First-principles data

Calculations on C on O's site with added H near the interface of amorphous Al2O3 on amorphous In3GaZn2O8 (0.3 Å into the amorphous Al2O3 from interface 1) with HISS (remark: one site in one model; one charge is only metastable; includes a wider rearrangement of the stack; its depth differs with its charge; the same calculation in HSE06 missed its lab check) yield a transition level above valence band of amorphous In3GaZn2O8 (+3/+2) of 4.62 eV.